Simulation summary

crystal & space group & method & remark & excess enthalpy over a mechanical mixture of P42/mnm SiO2 and P42/mnm HfO2 [meV atom⁻¹] \\
\hline
HfSi3O8 & Immm & PBEsol & doubtful: the cell and its end members may not have kept one structure & 158.7 \\
Hf3SiO8 & Immm & rev-vdW-DF2 & doubtful: it includes the strain energy of another functional's geometry & 102.9 \\